DFT results

surface reaction AlHI* → AlH* + I* over θ-CuAl2(101) (Al/Cu termination) by optB88-vdW//rev-vdW-DF2 (remark: this method puts whole depositions too far uphill) => ΔE_rxn (species adsorbed separately) -0.03 eV
reaction Hf(N(CH3)2)3(NH2)(Cp)* → Hf(N(CH3)2)2(NH2)(Cp)* + N(CH3)2* on Hf/N-terminated HfN(100) by rev-vdW-DF2 (remark: this method puts whole depositions too far uphill) => ΔE_rxn (species adsorbed separately) -0.54 eV
RhCl(PF3)(a) → RhCl(a) + PF3(a) on the rhodium (100) surface by optB88-vdW//rev-vdW-DF2 (remark: this method puts whole depositions too far uphill) => ΔE_rxn (species adsorbed separately) -0.12 eV
the reaction MoHCp2Cl* + H* → MoCp2Cl* + H2* on Mo(110) by rev-vdW-DF2 (remark: this method puts whole depositions too far uphill; an adsorbate's ring lies on the surface, and has nearly left its metal) => ΔE_rxn (species adsorbed separately) 0.98 eV
HCOOH* → HCOO* + H* on Ru(0001) with 1.3 hfac ligands per nm² preadsorbed, 1.59 nm² cell, hfac: hexafluoroacetylacetonate by r²SCAN+rVV10//rev-vdW-DF2 (remark: not checked against measurements; an adsorbed state may be short-lived) => ΔE_rxn (species adsorbed separately) -1.07 eV
Si2H6* dissociation into SiH3SiH2* and H* on the Si-terminated (112) surface of tetragonal WSi2 with 16.9 preadsorbed F atoms per nm², slab area 1.24 × 10⁻¹⁴ cm² per cell by RPBE//rev-vdW-DF2 (remark: not checked against measurements; the surface itself rearranges; the layer rearranges into a lower form than its reference; the layer has a lower arrangement that the search missed; may include a further rebuilding of the surface) => ΔE_rxn (species adsorbed separately) 1.17 eV
RuAl(110) with 4.0 Cl per nm² on its terrace, etch step *RuCl + *Cl → RuCl2(g) (the Ru is an adatom, and takes Cl from the terrace), 1.00 nm² cell by RPBE//r²SCAN+rVV10 (remark: not checked against measurements; its electronic state is in doubt; r2SCAN+rVV10's magnetism here may be an artefact; the open-shell product is less sure) => energy of reaction with the products at infinite separation 3.49 eV, product desorption energy from the most stable adsorption geometry found 3.10 eV
amorphous TiSi2O6, reaction Si-O + NH3 → Si-NH2 + H-O of one molecule with one Si-O bond, at one 1.61 Å bond picked for a low product, with the attacked Si bonded to 4 O, and the leaving O to 1 Si and 1 Ti at an angle of 159° to the bond by rev-vdW-DF2 on r²SCAN+rVV10 geometries (remark: the same calculation in r2SCAN+rVV10 missed its lab check on reaction energies; a learned potential made the glass; other bonds change too; the search is unsure in glasses with a metal; includes a lasting rearrangement of the glass) => product-state energy with the free molecule plus empty glass as the zero of energy (negative = more stable) -0.55 eV
hydroxylated anatase TiO2(001), with 4.7 terminal OH per nm², etch step *Ti + *OH + HCl(g) → *Ti-Cl + H2O(g) (HCl turning OH into H2O), periodic surface cell, 1.28 nm² in area by r²SCAN+rVV10 (remark: not checked against measurements; other bonds change too) => ΔE (separated reactants → separated products, best site) -0.06 eV
the reaction Ni(CH2CHCH2)2* → Ni(CH2CHCH2)* + CH2CHCH2* on Si-terminated NiSi2(111) precovered with 15.6 Ni per nm², 1.15 nm² cell by optB88-vdW//rev-vdW-DF2 (remark: this method puts whole depositions too far uphill; an adsorbed state may be short-lived) => ΔE_rxn (species adsorbed separately) -0.17 eV
−1.5% in-plane-strained GaN(10-10) with no spectator adsorbates, reaction CH3* + H* → CH4(g) (recombinative desorption) at two bonded surface atoms (Ga-CH3 and N-H), slab model with a 1.28 nm² lateral cell by rev-vdW-DF2//r²SCAN+rVV10 (remark: not checked against measurements) => E_rxn to fully separated products 1.53 eV, reaction energy to the adsorbed products, before desorption 1.34 eV, product desorption energy 0.20 eV
MgSiO3 in non-crystalline form, reaction Si-O + H2 → Si-H + H-O of one molecule with one Si-O bond, single typical site, bond length 1.73 Å, target Si coordination: 4 O, leaving O coordination: 2 Si and 1 Mg, angles to the bond at O: 94°, 158° by r²SCAN+rVV10 (remark: this method missed its lab check on reaction energies; a learned potential made the glass; other bonds change too; the search is unsure in glasses with a metal) => product-state energy with the free molecule plus empty glass as the zero of energy (negative = more stable) 1.77 eV
Ge(001)-(2×1) with all other surface sites capped by H, reaction CH3* + H* → CH4(g) (recombinative desorption) at the two atoms of one dimer (Ge-CH3 and Sn-H), slab model with a 2.56 nm² lateral cell by r²SCAN+rVV10 (remark: not checked against measurements; the surface rearranged as it relaxed) => E_rxn to fully separated products 0.67 eV, reaction energy to the adsorbed products, before desorption 0.49 eV, product desorption energy 0.18 eV
reaction SiH3Cl* → SiH2Cl* + H* on Si-terminated MnP-type RhSi(011) (axes b < a < c) precovered with 4.4 CH2CHCH2 per nm², slab area 1.58 × 10⁻¹⁴ cm² per cell by r²SCAN+rVV10//rev-vdW-DF2 (remark: not checked against measurements; an adsorbed state may be short-lived; the layer rearranges into a higher form than its reference, and a lower one may exist) => ΔE_rxn (species adsorbed separately) -0.89 eV
amorphous Al2SiO5, reaction Si-O + HCl → Si-Cl + H-O of one molecule with one Si-O bond, at one 1.61 Å bond picked as typical, with the attacked Si bonded to 4 O, and the leaving O to 2 Si at an angle of 144° to the bond by r²SCAN on r²SCAN+rVV10 geometries (remark: the same calculation in r2SCAN+rVV10 missed its lab check on reaction energies; a learned potential made the glass; other bonds change too; the search is unsure in glasses with a metal; includes a lasting rearrangement of the glass) => product-state energy with the free molecule plus empty glass as the zero of energy (negative = more stable) 2.32 eV
reaction Ni(dmap)* → Ni* + dmap* on Al-terminated Ni2Al3(10-11), dmap: 1-dimethylamino-2-propoxide by optB88-vdW//rev-vdW-DF2 (remark: this method puts whole depositions too far uphill) => ΔE_rxn (species adsorbed separately) 0.18 eV
elementary step CHCHCHCHCCH2C* + O* → CHCCHCHCCH2C* + OH* on Ir(100) by RPBE//rev-vdW-DF2 (remark: not checked against measurements) => ΔE_rxn (species adsorbed separately) -0.78 eV
Co(N,N,N',N'-tetramethylethylenediamine)(CH3)Cl* + H* → Co(N,N,N',N'-tetramethylethylenediamine)Cl* + CH4* on Co(0001), tmeda: tetramethylethylenediamine by r²SCAN+rVV10//rev-vdW-DF2 (remark: this method puts whole depositions too far uphill; a pose with a barely broken bond is lower) => ΔE_rxn (species adsorbed separately) -0.26 eV
the reaction Si3H8* + I* → SiH3SiH2SiH2* + HI* on Si/Ti-terminated Ti5Si3(0001) by rev-vdW-DF2 (remark: not checked against measurements; the program warned about an electronic state; an adsorbate has partly split) => ΔE_rxn (species adsorbed separately) 1.47 eV
AlH2I* dissociating to AlH2* + I* on Al/Cu-terminated η2-CuAl(001) (b < c < a) by optB88-vdW//rev-vdW-DF2 (remark: this method puts whole depositions too far uphill) => ΔE_rxn (species adsorbed separately) -0.14 eV
dissociation of adsorbed cyclo[CH(SiI2)CHCHCHCH] into adsorbed Cp and adsorbed SiI2 on Mo/Si-terminated tetragonal MoSi2(110) by rev-vdW-DF2 (remark: not checked against measurements) => ΔE_rxn (species adsorbed separately) 0.30 eV
the reaction Ti(N(CH3)2)3(Cp)* + H* → Ti(N(CH3)2)3* + CpH* on Si-terminated C49-TiSi2(021) (axes a < c < b) by rev-vdW-DF2 (remark: this method puts whole depositions too far uphill) => ΔE_rxn (species adsorbed separately) -0.71 eV
amorphous Ta3N5, reaction Ta-N + H2S → Ta-SH + H-N of one molecule with one Ta-N bond, at one 1.94 Å bond picked for a low product, with the attacked Ta bonded to 5 N, and the leaving N to 3 Ta at angles of 100° and 102° to the bond by r²SCAN on r²SCAN+rVV10 geometries (remark: the same calculation in r2SCAN+rVV10 missed its lab check on reaction energies; a learned potential made the glass; other bonds change too; the search is unsure in glasses with a metal; the molecule falls apart with no barrier; the attacked bond doesn't fully break) => product-state energy with the free molecule plus empty glass as the zero of energy (negative = more stable) 0.13 eV
a-InGaZnO4 surface, OH coverage 6.9 nm⁻², etch step *Zn + *OH + HF(g) + NH3(g) → *Zn-F + H2O(g) + NH3(g) (HF turning OH into H2O, with NH3 as the proton's relay, with its F going to Zn), periodic surface cell, 1.16 nm² in area by rev-vdW-DF2//r²SCAN+rVV10 (remark: not checked against measurements; one patch of a glass that a learned potential made; the product is barely a minimum; the surface is metastable, as it has a lower form) => energy of the adsorbed products relative to the separated reactants, before desorption -1.62 eV